Computed values

We ran HSE06 on r²SCAN geometries on an O vacancy (charge +1; the missing O was bonded to 2 In and 1 Ga; nearest metals Ga at 1.3 Å, In at 1.9 Å, In at 2.7 Å, Ga at 3.3 Å and Zn at 3.6 Å) in amorphous InGaZnO4 of low density (5.53 g/cm³) (remark: not checked against measurements; a learned potential made the glass; this form is never the stable one in HSE06) and found that its standard deviation of the full EPR spectrum due to In, Ga and H hyperfine splittings is 209.9 mT, its standard deviation σ of the entire In, Ga and H hyperfine pattern in ESR after removing the nucleus with the largest contribution is 37.2 mT and its participation ratio P of the spin distribution (~170-atom cell, whole cell = 1) is 0.048.